{"formula": "alpha-Al₂O₃", "case": "La_Al-Oᵢ associate, charge +2, spin 1, about C1 symmetry, nucleus: O with 3 Al at 1.85 to 1.95 Å and 1 La at 2.54 Å, 6.03 Å from the atom with the most spin", "xc": "HSE", "principal ¹⁷O hyperfine value (smallest in size) [MHz]": -2.46, "principal ¹⁷O hyperfine value (middle in size) [MHz]": -3.27, "principal ¹⁷O hyperfine value (largest in size) [MHz]": -17.3, "core-polarization part of the isotropic ¹⁷O hyperfine coupling [MHz]": 4.23}
{"formula": "hydroxylated wurtzite ZnO(0001), with 5.6 bridging OH per nm²", "case": "ordered monolayer of the silanetriol C8H20O3Si (O-H* + R-Si(OH)3 → O-Si(OH)2R* + H2O, R = octyl), 3.7 molecules per nm², 2 per cell", "xc": "rev-vdW-DF2", "remark": "this kind of calculation missed its lab check; the polar slab has an unscreened field; such tilts were far too large; the silanes aren't cross-linked; protons moved, so the layer isn't quite the equation's product; includes a rearrangement of the surface", "mean tilt of the tails from the surface normal [degrees]": 45}
{"formula": "α-quartz SiO2(10-10) with 7.6 vicinal silanols per nm²", "case": "ordered monolayer of the silanetriol C4H12O3Si (O-H* + R-Si(OH)3 → O-Si(OH)2R* + H2O, R = butyl), 3.82 molecules per nm², 1 per cell", "xc": "optB88-vdW on rev-vdW-DF2 geometries", "remark": "this kind of calculation missed its lab check; such changes were mostly too negative; the silanes aren't cross-linked", "change in work function on coating (the step in the vacuum level, with no band bending) [eV]": -0.31}
{"formula": "clean p(2×2)-reconstructed Si₀.₅Ge₀.₅(100) surface with asymmetric dimers", "case": "C atom (bonded to H and 2 C, and to Si of the surface) of intact adsorbed RuCp2, coverage 0.82 per nm²", "xc": "PBEsol ΔSCF on r²SCAN+rVV10 geometries", "remark": "not checked against measurements; one random arrangement of the alloy; partly dissociated, with a bond stretched by over 18%", "core-level C 1s binding-energy shift (relative to C bonded to H, 2 C and Ru in gaseous RuCp2) [eV]": -0.91}
{"formula": "amorphous oxide with a metal composition of In:Ga:Zn = 2:3:1", "case": "O atom (bonded to 1 In, 1 Ga and 2 Zn at 1.86 to 2.29 Å), defect-free, quenched sample 5", "xc": "r²SCAN", "remark": "such values missed their lab check; a learned potential made the glass", "quadrupole coupling C_Q of ¹⁷O [MHz]": 1.98, "field-gradient asymmetry η": 0.83}
{"formula": "the aqueous equilibrium [In(C2H3O2)2(H2O)4]⁺ + C2H3O2⁻ ⇌ [In(C2H3O2)3(H2O)3] + H2O", "case": "ligand, in any protonation state: acetate", "xc": "r²SCAN-D4/SMD//B3LYP-D4 with 12 explicit outer waters", "remark": "the same calculation in ωB97M-V/SMD missed its lab check; the method's mean absolute error on like measurements is 2.9 log units", "log10 of the binding constant at 25 °C": 3.3}
{"formula": "amorphous ternary oxide containing indium and gallium in a mole ratio of 1 to 5", "case": "Ga atom (neighbours O at 1.81, 1.83, 1.83 and 1.88 Å; nearest metal Ga at 2.99 Å; 2.67 Å from the defect) at interstitial H (charge +1; as a hydroxyl; nearest metals Ga at 2.4 Å, Ga at 2.5 Å, Ga at 2.7 Å, Ga at 2.7 Å and In at 3.5 Å)", "xc": "HSE06 ΔSCF on r²SCAN geometries", "remark": "not checked against measurements; a learned potential made the glass; includes a lasting rearrangement of the glass; without the cell's charged background, about 0.2 eV higher per unit of positive charge", "core-level Ga 2p binding-energy shift (relative to its element's mean in the defect-free film) [eV]": -0.13}
{"formula": "reaction TiCpCl3* + SiCl3* → TiCpCl2* + SiCl4* on Si-terminated C49-TiSi2(021) (axes a < c < b)", "xc": "harmonic transition-state theory on r²SCAN+rVV10//rev-vdW-DF2", "remark": "the same calculation in rev-vdW-DF2 missed its lab check on barriers; the surface itself rearranges; a lower path, on which other bonds change too, may exist", "log10 of the backward rate constant in s⁻¹ (300 °C, per site at unit coverages)": -8.4}
{"formula": "reaction HI* → H* + I* on Ru(0001) precovered with 1.9 (EtCp) per nm²", "case": "1.59 nm² cell", "xc": "harmonic transition-state theory on r²SCAN+rVV10//rev-vdW-DF2", "remark": "the same calculation in rev-vdW-DF2 missed its lab check on clean surfaces' barriers", "log10 of the forward rate constant in s⁻¹ (200 °C)": 11.6, "log10 of the forward rate constant in s⁻¹ (300 °C)": 11.8, "log10 of the forward rate constant in s⁻¹ (400 °C)": 12.0, "log10 of the backward rate constant in s⁻¹ (300 °C, per site at unit coverages)": -10.2}
{"formula": "initially bare Cu2O(111), after adsorbing 9.7 HCl per nm²", "case": "1.24 nm² cell", "xc": "r²SCAN+rVV10", "remark": "a rebuilt layer, which a real surface needn't reach; from a provisional projection", "mean ICOHP of the intact back bonds to Cu, O before the modification (surface Cu bonded to 1 Cl of the added atoms) [eV]": -1.39, "mean ICOHP of the intact back bonds to Cu, O after the modification (surface Cu bonded to 1 Cl of the added atoms) [eV]": -1.27}
{"formula": "wurtzite GaN", "sg": "#186", "case": "Au_Ga, charge -2", "xc": "r²SCAN + T-matrix", "remark": "not checked against measurements; the defect's scattering is probably a little low; a charged defect's resonance can depend on the cell's size", "lowest resonant phonon-scattering frequency (sharp or broad, from the scattering phase shifts) [THz]": 1.4}
{"formula": "H at an interstitial site in amorphous In-Ga-Mg oxide (In:Ga:Mg = 1:1:1 at. ratio)", "case": "charge -1, with H bonded to In at 1.91 Å, In at 2.05 Å, and 2.61 Å from the nearest O", "xc": "r²SCAN", "remark": "a learned potential made the glass; this method's wavenumbers just missed their lab check", "highest harmonic wavenumber of H [cm-1]": 1309, "Bader charge of H [e]": -0.47}
{"formula": "F- and NH-containing amorphous Si₃N₄ after atomic rearrangement", "case": "one impact of a neutral 25 eV H atom, incident along the normal, aimed at a point 0.1 Å from the highest Si atom, on a line that passes 0.69 Å from F 0.6 Å above the top and 0.10 Å from Si 0.8 Å below the top, slab at 0 K, at the moment of the greatest force on the projectile", "xc": "RPBE on r²SCAN geometries", "remark": "not checked against measurements; one trajectory, not a mean; a learned potential made the glass", "potential energy (relative to the slab at rest and the projectile far away) [eV]": 19.61}
{"formula": "Mo(110) surface with θ_O = 0.5 ML in threefold hollow sites and (2×1) order", "case": "one impact of a neutral 25 eV Xe atom, incident along the normal, on a line that passes 0.97 Å from Mo 0.1 Å below the top and 1.70 Å from Mo at the top, slab at 0 K, depths below the host's highest atom, negative above it", "xc": "r²SCAN molecular dynamics", "remark": "one trajectory, not a mean", "depth of the projectile (at 1.3 fs) [Å]": -4.39, "depth of the projectile (at 11.6 fs) [Å]": -3.77, "depth of the projectile (at 22.3 fs) [Å]": -3.12, "depth of the projectile (at 33.1 fs) [Å]": -2.47, "depth of the projectile (at 44.3 fs) [Å]": -1.82, "depth of the projectile (at 52.2 fs) [Å]": -1.45}
{"formula": "InGaZnO₄ (amorphous, quench rate = 270 K/ps)", "case": "O atom (neighbours Ga at 2.01 Å (which has 5 O), In at 2.11 Å (5 O), In at 2.17 Å (6 O); 2.05 Å from the defect) at an O vacancy (charge +2; the missing O was bonded to 3 In and 1 Ga; nearest metals In at 2.0 Å, In at 2.2 Å, Ga at 2.8 Å, In at 2.8 Å and In at 3.5 Å), 1 eV broadening, energy scale calibrated to ZnO's measured peak", "xc": "r²SCAN with a full core hole", "remark": "such values missed their lab check; a learned potential made the glass; the structure isn't a minimum in HSE06; includes a lasting rearrangement of the glass", "onset of the O K-edge absorption (where the cross-section reaches 0.25 Mb) [eV]": 531.04, "centroid of the O K-edge absorption (over 528 to 548 eV) [eV]": 538.28, "peak energy of the O K-edge absorption (1st of 2 peaks) [eV]": 532.9, "peak energy of the O K-edge absorption (2nd of 2 peaks) [eV]": 541.5}
{"formula": "amorphous In-Ga-Zn oxide (In:Ga:Zn = 10:1:1)", "case": "O atom (bonded to 3 In; to 4 In without the defect; 3.38 Å from the defect) at an O vacancy (charge +2; the missing O was bonded to 2 In and 1 Zn; nearest metals Zn at 1.7 Å, In at 2.5 Å, In at 2.6 Å, In at 3.4 Å and In at 3.5 Å)", "xc": "HSE06 on r²SCAN geometries", "remark": "such values missed their lab check; a learned potential made the glass", "quadrupole coupling C_Q of ¹⁷O [MHz]": 5.54}